Calculated properties

We ran PBEsol on neutral hydrogen in an interstitial position in TiNbAl6 (space group C2/m) (24 atoms per supercell, pure elements as reference) and found that its ΔE_f is 0.20 eV.